Simulation summary

When the Ag interstitial (Ag_{i}) in alpha-silicon nitride is calculated with DD-RSH-CAM (remark: this charge state isn't settled), the dNN(Ag–N) at q = +1 is 2.33 Å, the dNN(Ag–N) at q = 0 is 2.41 Å, the dNN(Ag–N) at q = -1 is 2.51 Å, the dNN(Ag–N) at q = -4 is 2.45 Å and the dNN(Ag–N) at q = -5 is 2.48 Å. When an Ag atom occupying a B lattice site (Ag_{B}) in h-boron nitride (P6_3/mmc, hexagonal) is calculated with r2SCAN+rVV10 (remark: this charge state isn't settled), the dNN(Ag–N) at q = +1 is 1.99 Å, the off-centre displacement of the Ag atom at charge +1 is 1.34 Å, the dNN(Ag–N) at q = 0 is 2.12 Å and the off-centre displacement of the Ag atom at charge 0 is 1.29 Å. When the Ag interstitial (Ag_{i}) in monoclinic ordered In0.125Al0.875N (Cm, monoclinic) (chemically ordered alloy) is calculated with HSE, the dNN(Ag–N) at q = +2 is 2.05 Å, the dNN(Ag–N) at q = +1 is 2.03 Å and the dNN(Ag–N) at q = -1 is 2.12 Å. We ran r²SCAN on the Ag interstitial (Ag_{i}) in gallium(III) nitride (remark: this charge state isn't settled) and found that its dNN(Ag–N) at q = +2 is 2.07 Å.